Computed values

BiInO6SbSc (R3) | DFT-r2SCAN | static k value 13.4
In2Na2Se3Te (C2) | B1WC | calculated direct band gap 2.263 eV